Calculated properties

At the r2SCAN meta-GGA level, NiTl2F6 (F-43m, no. 216) shows a formation energy of -2.05 eV/atom.

At the HSEsol level, Pb2SbBr (R-3m, no. 166) shows a formation energy of -0.38 eV/atom.

According to r2SCAN+U, Mo4Ga2O9 (P-3, no. 147) has a density of 6.59 g/cm³ and an energy above competing phases of 22 meV/atom.

According to r2SCAN meta-GGA, Co5Mn2Ca (P-3m1, no. 164) has a volume of 15.7 Å³/atom.

According to r2SCAN meta-GGA, ZrSc3N (Cm, no. 8) has a density of 4.18 g/cm³, an energy above competing phases of 23 meV/atom, a cohesive energy of 5.37 eV/atom and a states at Fermi level of 0.59 per eV per atom.

According to r2SCAN meta-GGA, CrZrSi (P-62m, no. 189) has a largest atomic moment of 2.30 μB, a magnetisation of 0.45 T, a size of the spin polarisation at Fermi level of 15 % and a lead of parallel spins over the best other order of 53 meV per magnetic atom.

At the r2SCAN+U level, V7Ti4MgO16 (R-3m, no. 166) (remark: the magnetic order is undecided) shows a largest atomic moment of 2.14 μB, a magnetisation of 0.00 T and a lead of parallel spins over the best other order of -187 meV per magnetic atom.

At the r2SCAN meta-GGA level, Zn2Mn3Ge5 (Amm2, no. 38) shows a formation energy of -0.04 eV/atom.

According to PBEsol+DMFT at 600 K with a fixed double counting, ZnCo2Fe2Nb2Ti (P-4m2, no. 115) (double counting: fixed, bands: pbesol, kelvin: 600) has a magnetic ions' share of the states at the poorer edge of the gap by DMFT, taken as 0 if there is no gap or a wide band sets it of 0.00 %.

According to r2SCAN+rVV10, Sc2SnSe5 (Cm) has a volume of 25.0 Å³/atom.

At the r2SCAN meta-GGA level, Mn2ZnS3 (Cmc21, no. 36) shows a density of 3.61 g/cm³, an energy above competing phases of 12 meV/atom and a cohesive energy of 3.86 eV/atom.

According to r2SCAN meta-GGA, Li3NaS2 (P-3m1, no. 164) has a volume of 15.8 Å³/atom.

According to r2SCAN meta-GGA, BeMnCaP2 (P4/nmm, no. 129) has a volume of 17.1 Å³/atom.

According to r2SCAN+rVV10, HfMg4N4 (Pnnm, no. 58) has a density of 4.70 g/cm³, an energy above competing phases of 79 meV/atom and a cohesive energy of 4.91 eV/atom.

According to r2SCAN meta-GGA, Al3C2N (P63mc, no. 186) has a formation energy of -0.27 eV/atom.

According to r2SCAN meta-GGA, Bi2MnHf6 (21-30) (P-62m, no. 189) has a surface energy of 1.37 J/m2.